formula	symmetry	system	method	result
α-GeTe	-	(11-20) slab, 4.2 Å film	PBE	nearest-neighbor distance averaged over all atoms 2.797 angstrom; slab thickness between the outermost nuclei 2.195 angstrom; smallest interatomic separation 2.797 angstrom
PtSeTe	P3m1	two-dimensional structure, 3 layers	PBE+D3(BJ)	nearest-neighbor distance averaged over all atoms 2.604 angstrom; thickness t measured between outermost atomic centres 12.64 angstrom; mean interlayer distance 4.974 angstrom
InGaAlSb3	P3m1	(11-20) slab, 6.6 Å film	PBEsol	nearest-neighbor distance averaged over all atoms 2.685 angstrom; slab thickness between the outermost nuclei 5.237 angstrom; smallest interatomic separation 2.638 angstrom
orthorhombic PtSi	Pnma	(001) slab, 11.9 Å film	PBEsol	nearest-neighbor distance averaged over all atoms 2.410 angstrom; slab thickness between the outermost nuclei 10.88 angstrom; smallest interatomic separation 2.371 angstrom
ZrMoN2	P-6m2	(11-20) slab, 4.5 Å film	PBE	nearest-neighbor distance averaged over all atoms 2.057 angstrom; slab thickness between the outermost nuclei 3.049 angstrom; smallest interatomic separation 2.028 angstrom
Mg2Sn2As3	R3m	(11-20) slab, 6.1 Å film	PBE	nearest-neighbor distance averaged over all atoms 2.672 angstrom; slab thickness between the outermost nuclei 4.407 angstrom; smallest interatomic separation 2.555 angstrom
BaN2	C2/c	(010) slab, 6.5 Å film	PBEsol	nearest-neighbor distance averaged over all atoms 1.683 angstrom; slab thickness between the outermost nuclei 5.124 angstrom; smallest interatomic separation 1.191 angstrom
TiSnSe	P3m1	(11-20) slab, 5.0 Å film	PBEsol	nearest-neighbor distance averaged over all atoms 2.566 angstrom; slab thickness between the outermost nuclei 4.730 angstrom; smallest interatomic separation 2.441 angstrom